Computed values

rVV10 predicts that InGa5Se5S (Cm) has a lowest zone-center optical phonon frequency (negative if imaginary) of 50.39 cm^-1. HSE06 predicts that Cs2Na2Mg4SbAs3 (I4mm) (under biaxial strain of -1.2% in the (001) plane) has a computed smallest direct gap of 1.530 eV.